{"compound": "Pt3 Rb2 S4", "space_group": "Fmmm", "system": "(001) biaxial strain, ε = -2%", "method": "DFT-LDA", "CBM effective mass [m0]": 0.78}
{"compound": "Ge4 Mn1 Se5", "space_group": "Immm", "method": "r²SCAN", "remark": "doubtful: the gap is so narrow that the bands may be inverted", "CBM effective mass [m0]": 0.09}
{"compound": "Mg1 Pb1 S2 Se2 Zn2", "space_group": "Cm", "method": "HSE", "CBM effective mass [m0]": 0.26}
{"compound": "chlorogermane", "space_group": "Cmc2_1", "method": "HSE06+D3", "CBM effective mass [m0]": 0.57}
{"compound": "As3 Ga7 P2 Sb2", "space_group": "Cm", "method": "r2SCAN+rVV10", "CBM effective mass [m0]": 0.06}
{"compound": "cesium hydrosulfide", "space_group": "P2_1/m", "system": "keeping the CsHSe lattice", "method": "PBEsol+D4", "CBM effective mass [m0]": 0.37}
{"compound": "MgAgAlSe3", "space_group": "Cm", "system": "-3% uniaxial strain along [010], other dimensions held", "method": "HSE", "CBM effective mass [m0]": 0.18}
{"compound": "Cl6 Rb1 V1", "space_group": "C2/m", "method": "vdW-DF-C09", "CBM effective mass [m0]": 1.77}
{"compound": "CO", "space_group": "Pnma", "method": "DFT-LDA", "CBM effective mass [m0]": 1.72}
{"compound": "platinum tetrafluoride", "space_group": "I4_1md", "system": "uniaxially strained by +0.75% along [110]", "method": "HSE", "remark": "doubtful: the cell may not be fully relaxed", "CBM effective mass [m0]": 6.73}
{"compound": "Cl1 F1 H8 N2", "space_group": "F-43m", "system": "at a pressure of 7.5 GPa", "method": "GGA-PBEsol", "CBM effective mass [m0]": 0.43}
{"compound": "Cd1 Cu2 Se2 Si1 Te2", "space_group": "C2", "method": "GGA-PBEsol", "CBM effective mass [m0]": 0.06}
{"compound": "C2H8MnN2O4Te2", "space_group": "P2_1/c", "system": "at a pressure of 8 GPa", "method": "r2SCAN+rVV10", "CBM effective mass [m0]": 0.61}
{"compound": "LiNbWO6", "space_group": "P-421m", "method": "r²SCAN", "remark": "doubtful", "CBM effective mass [m0]": 0.89}
{"compound": "C6H8As2", "space_group": "P2_1/c", "system": "at a pressure of 8 GPa", "method": "r²SCAN", "CBM effective mass [m0]": 0.53}
{"compound": "Hf2 S4 Se2 Sn1", "space_group": "P3m1", "system": "at a pressure of 1 GPa", "method": "HSE06+D3", "CBM effective mass [m0]": 0.47}